Simulation summary

[GGA-PBEsol] AlGaP2 (Cm): hole mass (harmonic mean over directions) = 0.300 m_e
[rev-vdW-DF2] thallium monofluoride-I, two-dimensional crystal, 1L: hole mass (harmonic mean over directions) = 1.055 m_e
[DFT-LDA] In₃Se₂S (Cm, No. 8): hole mass (harmonic mean over directions) = 0.146 m_e
[r2SCAN+rVV10] MoW₃Se₄TeS₃ (Pm, No. 6): hole mass (harmonic mean over directions) = 0.829 m_e